Simulation summary

beta-cobalt (111), film 16.0 angstroms in thickness; DFT (PBE) (remark: doubtful: it includes the strain energy of another functional's geometry); surface energy per unit area: 2.1 J/m²; vs experiment: Co (Fm-3m): mean surface energy 2.282 J/m² (high temperature, near melting point)
FePtNi intermetallic [Imm2], (100) face, film 5.4 angstroms in thickness; EAM (force field); surface energy per unit area: 2.6 J/m²
D03 triiron silicide (110), film 7.9 angstroms in thickness; DFT (PBEsol) (remark: doubtful: it includes the strain energy of another functional's geometry); surface energy per unit area: 2.6 J/m²
titanium tantalum silicide (TiTaSi₂) [Immm], (100) face, film 3.6 angstroms in thickness; DFT (PBE); surface energy per unit area: 2.0 J/m²
Na3HF2 [C2/m], (001) surface, 19.0 Å film; DFT (LDA); surface energy per unit area: 0.6 J/m²
indium gallium oxide (InGaO₃) [R3̄], (0001) face, film 18.8 angstroms in thickness; SevenNet-0+D3(BJ) (machine-learned potential); surface energy per unit area: 1.3 J/m²
hafnium tungsten oxide (HfWO₄) [P4/mmm], (101) face, film 5.7 angstroms in thickness; DFT (PBE) (remark: doubtful: it includes the strain energy of another functional's geometry); surface energy per unit area: 0.9 J/m²
indium gallium phosphide (InGaP₂) [P3m1], (112̄0) face, film 6.0 angstroms in thickness; DFT (LDA) (remark: doubtful: it includes the strain energy of another functional's geometry); surface energy per unit area: 0.8 J/m²
ZnCdNBr (112̄0) [R3m], film 6.9 angstroms in thickness; SCAN (remark: doubtful: it includes the strain energy of another functional's geometry); surface energy per unit area: 0.2 J/m²
magnesium germanium nitride (MgGeN₂) [P3m1], (112̄0) face, film 9.6 angstroms in thickness; DFT (PBE) (remark: doubtful: it includes the strain energy of another functional's geometry); surface energy per unit area: 1.0 J/m²
hafnium cobalt nickel silicide (Hf₂CoNi₃Si₄) [Cm], (010) face, film 3.7 angstroms in thickness; DFT (r2SCAN) (remark: doubtful: it includes the strain energy of another functional's geometry); surface energy per unit area: 2.2 J/m²
zircon-type BVO (110), film 10.3 angstroms in thickness; DFT (PBEsol); surface energy per unit area: 0.5 J/m²
NiB [Cmcm], (001) surface, 7.4 Å film; DFT (PBE) (remark: doubtful: it includes the strain energy of another functional's geometry); surface energy per unit area: 2.6 J/m²
BeGeAs₂ (112̄0) [R3m], film 3.8 angstroms in thickness; MACE-MPA-0 (machine-learned potential); surface energy per unit area: 0.6 J/m²
ditantalum nitride (Ta₂N) [I4₁/amd], (110) face, film 7.7 angstroms in thickness; DFT (PBEsol); surface energy per unit area: 3.3 J/m²
HfTi2N3 [P-3m1], (10-10) surface, 7.9 Å film; DFT (PBEsol); surface energy per unit area: 2.9 J/m²
orthorhombic silver aluminate (010), film 10.3 angstroms in thickness; DFT (PBEsol); surface energy per unit area: 1.4 J/m²
CaHfO2F2 [R3m], (11-20) surface, 7.3 Å film; DFT (LDA); surface energy per unit area: 0.8 J/m²
Ga₅AsSb₄ (100) [I4̄], film 9.5 angstroms in thickness; DFT (PBEsol); surface energy per unit area: 0.7 J/m²
ZnMgNF (112̄0) [P6̄m2], film 5.3 angstroms in thickness; SevenNet-0 (machine-learned potential); surface energy per unit area: 0.8 J/m²
AlIn₄As₂Sb₃ (112̄0) [R3m], film 6.8 angstroms in thickness; PET-OMat-S+D3(BJ) (machine-learned potential); surface energy per unit area: 0.6 J/m²
platinum palladium germanide (PtPdGe₂) [Pmn2₁], (100) face, film 7.3 angstroms in thickness; DFT (PBEsol); surface energy per unit area: 1.4 J/m²
Zn₄S₃Se (112̄0) [P3m1], film 9.6 angstroms in thickness; DFT (PBEsol); surface energy per unit area: 0.4 J/m²
Fe₃Co₂Ni intermetallic [P4/mmm], (110) face, film 8.1 angstroms in thickness; DFT (PBE); surface energy per unit area: 2.0 J/m²